Calculations on an In atom (bonded to 5 O; to 6 O without the defect; 3.61 Å from the defect) at an O vacancy holding two H (charge 0; as two H on metals; the missing O was bonded to 2 In and 2 Zn; nearest metals Zn at 1.8 Å, Zn at 2.0 Å, In at 2.2 Å, Ga at 3.4 Å and Ga at 3.5 Å) in a-InGaZnO4 (cooling rate 270 K/ps) with LAK on r²SCAN geometries (remark: such values missed their lab check, which had only other elements; a learned potential made the glass; includes a lasting rearrangement of the glass) yield a quadrupole coupling C_Q of ¹¹⁵In of -298 MHz.